| formula | symmetry | case | functional | quadrupole coupling eQVzz/h of ²⁷Al [MHz] | net spin on the atom (in its Voronoi cell) [electrons] |
|---|---|---|---|---|---|
| α-Al2O3 | R-3c | N on O's site next to a vacancy of Al, charge -1, spin 1/2, about C1 symmetry, nucleus: Al with 5 O at 1.76 to 2.10 Å and 1 N at 2.01 Å, 2.01 Å from the atom with the most spin | r2SCAN on HSE06 geometries | 5.64 | -0.006 |